{"compound": "cubic ScZr6N8", "space_group": "Fm-3m", "system": "neutral vacant N site (VN) (6-fold site), 30-atom cell, chemical potentials of the pure elements", "method": "MS-PBEl", "remark": "doubtful: it includes the strain energy of another functional's geometry", "E_form [eV]": 3.71}
{"compound": "trigonal SnGe5", "space_group": "P-3m1", "system": "neutral native Sn interstitial (Sn_i), 36-atom supercell", "method": "HSE12", "remark": "doubtful: the cell, or its vacuum, may be too small for this result", "DOS within ~0.4 eV of EF [states/eV per atom]": 0.133}